First-principles data

Pt2CuAl in Pmmm, Ag substituting for Cu, 1 in 8 by r²SCAN -> ΔE_sub 0.8 eV
AgCuHgGeSe₄ in I4̄, Ga_Hg defect, 1 in 4 by HSE (remark: doubtful: it includes the strain energy of another functional's geometry) -> ΔE_sub 0.0 eV